Q: What does r2SCAN give for a vacancy of Mo next to interstitial H in 2H-MoS2 in P63/mmc (2H polytype, at the measured lattice, charge -3, Cs symmetry, local vibrational mode: the highest of 3, mainly a stretch of S-H) (remark: the structure may be metastable in r2SCAN)?
A: The share of the mode's kinetic energy (on the defect's H) is 0.97, the share of the mode's kinetic energy (on an S 1.35 Å from the defect's H) is 0.03 and the angle of the motion from the c axis (for the defect's H) is 42 degrees.

Task: estimate the ωB97X-D3(BJ) result for the reactant complex of the gas-phase protolysis Cu(P(CH3)3)(acac) + HCOOH → Cu(P(CH3)3)(HCOO) + Hacac (singlet; Hacac: acetylacetone (enol), acac: acetylacetonate).
Answer: entropy at 298 K and 1 bar relative to the separated reactants -172.1 J/(mol K) and total Hirshfeld charge on the first reactant's atoms 0.10 e

Task: estimate the PBEsol result for B1 CaO with 4 substitutional Ba on the Ca sublattice per 16-formula-unit supercell (one quasi-random realization, no residual stress) (remark: not checked against measurements).
Answer: energy relative to 0.75 rock-salt CaO + 0.25 rock-salt BaO 171.7 meV per formula unit

Task: estimate the r2SCAN+rVV10 result for the reaction SiH4(g) → SiH3* + H* (dissociative adsorption; SiH3 goes to the Sb atom and H to the Al atom) at two bonded surface atoms (bare Al and bare Sb) on clean (110)-oriented AlSb surface (1.61 nm² slab cell).
Answer: Bader charge of the reacting Sb atom at the transition state -1.46 e, Bader charge of the reacting Al atom at the transition state 1.86 e, Bader charge of the reacting Si atom at the transition state 2.40 e and Bader charge of the reacting H atom at the transition state -0.77 e

Q: What does r2SCAN+rVV10 give for La- and Ta-codoped o-HfO$_{2}$ (Pca2₁), La at 6.25% and Ta at 6.25% of the cation sublattice ((001) film, +2% biaxial strain, Hf$_{28}$La$_{2}$Ta$_{2}$O$_{64}$ SQS cell, homogeneous polarization switching with polar and spacer layers interchanged) (remark: the band's highest image may be no saddle)?
A: The volume per cation site (at the transition state) is 35.12 Å³ and the calculated band gap (at the transition state) is 4.29 eV.

Task: estimate the transition-state theory on r2SCAN+rVV10 result for a single adatom of W on Mo(110) with one quarter of its top-layer sites taken by Ag (remark: not checked against measurements; the adatom is metastable, as it's lower once it enters or rearranges the surface; the added element's arrangement is assumed; the prefactor is assumed, and may be tenfold off).
Answer: rate per path of exchange with a surface atom (25 °C) 1.6e-17 s⁻¹, rate per path of exchange with a surface atom (100 °C) 1.2e-11 s⁻¹, rate per path of exchange with a surface atom (250 °C) 5.8e-05 s⁻¹ and rate per path of exchange with a surface atom (400 °C) 0.29 s⁻¹

Q: What does r2SCAN on HSE06 geometries give for Al on Ti's site next to Ga on Ti's site in rutile TiO2 in P42/mnm (charge -1, spin 1/2, about C1 symmetry, nucleus: Ti with 6 O at 1.82 to 2.19 Å, 2.19 Å from the atom with the most spin) (remark: this charge is never the stable one)?
A: The quadrupole coupling eQVzz/h of ⁴⁷Ti is -13.8 MHz and the net spin on the atom (in its Voronoi cell) is -0.019 electrons.

Task: estimate the B3LYP-D4/C-PCM result for water-induced Si–Si bond scission in the Si(OH)$_{3}$-SiH$_{2}$F cluster model of silicon in aqueous solution (associative mechanism, in pure water, 3 extra water molecules treated explicitly) (remark: this method missed its lab check).
Answer: Gibbs energy rise at 25 °C (between the two points that set ωB97M-V's barrier) 103.3 kJ/mol